{"formula": "Na2HgF6", "sg": "#58", "xc": "DFT-r2SCAN", "bulk modulus [GPa]": 27}